Computed values

At the PET-MAD-S 1.6 (machine-learned potential) level, the Sn_Al defect in cubic Laves phase YAl₂ (1 in 16) shows a ΔE_sub of 0.14 eV.